{"formula": "Sn2Cd2Se3Te", "sg": "Pm", "xc": "r²SCAN", "remark": "without LO-TO splitting", "highest Γ-point phonon frequency [cm^-1]": 155}